Computed values

| Crystal | Theory | Remark | Thermodynamic energy threshold E_thr at 0 K [eV] |
|---|---|---|---|
| dissociative ionization of gaseous Os(OH)2 by electron impact to give Os(OH) + OH⁺ + 2 e⁻ | CCSD(T)//ωB97X-D3(BJ) | not checked against measurements; a ground state's spin is unsure | 17.22 |